1. Ti3C2N [C2/m], Hf substituting for Ti (site 2 of 2), 1 in 15: AM05 mean density of states in a window of roughly ±0.4 eV centred on EF 0.264 states/eV per atom
2. Pb5Sn2Se6Te [P1], neutral Pb vacancy (V_Pb) (site 1 of 5), 28-atom supercell, referenced to the pure elements: DFT-HSE06 (remark: doubtful: it includes the strain energy of another functional's geometry) E_f 1.4 eV
3. BaPd6Si4 [P-6m2], neutral Si antisite on the Pd site (Si_Pd) (11-fold site), 33-atom supercell: DFT-r2SCAN mean density of states in a window of roughly ±0.4 eV centred on EF 0.393 states/eV per atom
4. Hf2SiGeO8 [I-4m2]: DFT (LDA) enthalpy of mixing ΔH_mix from the I41/amd end members HfSiO4 and HfGeO4 9.116 meV/atom
5. MgP4 [P-1], Pb substituting for P (4-fold site), 1 in 24: DFT (LDA) (remark: doubtful) net μ_spin per cell 0.185 Bohr magnetons, largest atomic spin magnetic moment 0.036 Bohr magnetons
6. Hf2Pt3Pd3 [P6_3/mmc], neutral Pt antisite on the Pd site (Pt_Pd), 32-atom supercell: DFT-r2SCAN mean density of states in a window of roughly ±0.4 eV centred on EF 0.163 states/eV per atom
7. Sc3Pt2, thin film exposing the (10-10) face, thickness t ≈ 12 Å: vdW-DF3-opt2 mean density of states in a window of roughly ±0.2 eV centred on EF 0.826 states/eV per atom
8. Hf2Zr2NbS10 [P3m1], substitutional P on the S site (P_S) (site 4 of 10), 1 of 30 replaced: DFT-r2SCAN mean density of states in a window of roughly ±0.4 eV centred on EF 0.271 states/eV per atom
9. (10-10)-oriented Hf3RhCo2Al3 surface [P-62m], 17.8-Å-thick slab: DFT (LDA) (remark: doubtful: it includes the strain energy of another functional's geometry) surface energy per unit area 2.4 J m-2
10. Ba3Ga2Al3 [P6_3/mmc], substitutional K on the Ba site (K_Ba) (14-fold site), 1 of 12 replaced: DFT-PBEsol substitution energy E_sub 1.3 eV
11. Ba3Si2GeO9 [R-3m]: SevenNet-0 (machine-learned potential) second-order elastic constant C44 51.57 GPa, maximum phonon frequency at Γ (simulation cell) 697.8 1/cm, ν_VRH 0.265, longitudinal acoustic velocity (polycrystalline average) 5.836 km s⁻¹, S-wave velocity of the polycrystalline material 3.298 km s⁻¹, elastic-constant Debye temperature TD 468.9 K
12. Zr3TaSe7Te [Cm]: HSE06+D3(BJ) (remark: doubtful: it includes the strain energy of another functional's geometry) formation energy per atom -1.3 eV per atom
13. Bi2TeSe3Cl8 [P1]: evGW0@PBEsol theoretical bandgap energy 2.7 eV
14. ScAuGa [Pnma]: PET-MAD-S 1.6 (machine-learned potential) average volume per atom 18 A^3/atom
15. (1 0 1)-oriented Y2ScCu3 surface [P4/mmm], 12.7-Å-thick slab: DFT-r2SCAN mean density of states in a window of roughly ±0.2 eV centred on EF 0.646 states/eV per atom
16. La4H11F [Cm]: DFT-HSE06 average volume per atom 12 A^3/atom